Calculations on copper impurity atoms dissolved in hexagonal TaSi2 in P6222, #180 (rich conditions defined by equilibrium with the elemental solids or by vacancy formation energies falling to zero, other intermetallic or compound phases disregarded) with RPBE on r2SCAN geometries (remark: not checked against measurements) yield an equilibrium activation energy for diffusion by the interstitial mechanism, relative to its most stable site (Ta-rich limit) of 4.03 eV and an equilibrium activation energy for diffusion by the interstitial mechanism, relative to its most stable site (Si-rich limit) of 3.36 eV.

With r2SCAN, we obtain for aluminum impurity atoms dissolved in tetragonal MoSi2 in I4/mmm, #139 (rich conditions defined by equilibrium with the elemental solids or by vacancy formation energies falling to zero, other intermetallic or compound phases disregarded) (remark: not checked against measurements; may not be converged with the cell's size; this route is in doubt) an equilibrium activation energy for diffusion by the interstitial mechanism, relative to its most stable site (Mo-rich limit) of 6.72 eV and an equilibrium activation energy for diffusion by the interstitial mechanism, relative to its most stable site (Si-rich limit) of 6.02 eV.